Computed values

| Compound | Space group | Functional | Remark | Result |
|---|---|---|---|---|
| AsNbO4 | Cmmm, orthorhombic | DFT (PBE) | doubtful: it includes the strain energy of another functional's geometry | energy of formation -1.9 eV/atom |
| In2CO | P3m1 | SevenNet-l3i5 (machine-learned potential) | - | volume 17 Å³/atom |